Calculated properties

At the HSE06 on r2SCAN+rVV10 geometries level, Pca2₁ ZrO2 with 6.25% Gd on cation sites, compensated by vacancies on 1.56% of O sites ((001) thin film, -3% epitaxial strain, one Zr30Gd2O63 SQS supercell, lowest unconstrained path found for ferroelectric switching of 32 f.u.) (remark: 4f levels left out) shows a computed E_g (at the transition state) of 5.32 eV.